With LDA, we obtain for MoSiC2 (space group P63mc) a density of states within about 0.2 eV of the Fermi level of 0.349 states/eV per atom.
Calculations on LiFeF3 (space group Cmc21) (+2.4% biaxial strain in the (001) plane) with LDA yield a net magnetic moment of 0.00 μB per atom.
Calculations on FeCoNiAl (space group P4mm, tetragonal) with LDA yield a net magnetic moment of 1.14 μB per atom.
Calculations on In₂GaSb₃ (space group Imm2, orthorhombic) with PET-OMat-S (machine-learned potential) yield a shear modulus (Hill average) of 19.34 GPa, a Young's modulus (Hill average) of 49.52 GPa, a Poisson's ratio (Hill average) of 0.281, a Vickers hardness (empirical estimate) of 2.920 GPa, a longitudinal speed of sound in a polycrystal of 3.436 km/s and a transverse speed of sound in a polycrystal of 1.898 km/s.
Calculations on Zr₅HfN₆ (space group Pmmm, orthorhombic) with optB88-vdW yield a calculated band gap of 0.00 eV.
Calculations on NbRu₂Ti (space group Fm-3m, cubic) with PBE (remark: doubtful) yield a density of states within about 0.2 eV of the Fermi level of 0.872 states/eV per atom.
Calculations on Ge₂V₂Te₅ (space group P-3m1, trigonal) with rev-vdW-DF2 yield a volume of 25.8 Å³ per atom.
Calculations on WC (space group P63mc) with vdW-DF2 yield a density of states within about 0.4 eV of the Fermi level of 0.555 states/eV per atom.
Calculations on LaYLu₂O₆ (space group R32, rhombohedral) with vdW-DF-C09 yield a calculated band gap of 3.39 eV.
Experiment gives CuCr2O4 (Fd-3m) a = 8.35 Å (spinel). Experiment gives CuCr2O4 (phase not stated) a density of 5.4 g/cm³ (tetragonal). With PBEsol, we obtain for copper chromite (CuCr₂O₄) (space group Fd-3m, cubic) a density of 5.476 g/cm³, a mean distance to the nearest neighbour of 1.961 Å, a lattice constant a of 8.251 Å and a mean distance from the Cu site to its 4 nearest neighbours of 1.978 Å.
Calculations on SnGeSb₄Te₈ (space group C2/m, monoclinic) (biaxially strained by -1.6% in the (100) plane) with MACE-MPA-0 (machine-learned potential) yield a volume of 30.9 Å³ per atom.
With PBE+U, we obtain for CaCo2B2O6 (space group I4cm) a net magnetic moment of 0.00 μB per atom.
With PBE, we obtain for Co₂PtNi (space group Cmmm, orthorhombic) a density of 12.53 g/cm³, a mean distance to the nearest neighbour of 2.560 Å, a lattice constant a of 5.119 Å, a lattice constant b of 7.354 Å, a lattice constant c of 2.618 Å and a mean distance from the Co site to its 12 nearest neighbours of 2.592 Å.
Calculations on vacancy-ordered double perovskite rubidium hexaiodoplatinate with PET-OMat-S (machine-learned potential) yield a formation energy of -0.92 eV per atom.
With PBEsol, we obtain for Sn2CGe (space group Pmm2) (at 4.5 GPa) a longest distance from C to its first shell of neighbours of 1.959 Å and a change in volume of -5.599 %.
Calculations on In5P2As2Sb (space group Imm2) with PBE yield a volume of 29.5 Å³ per atom.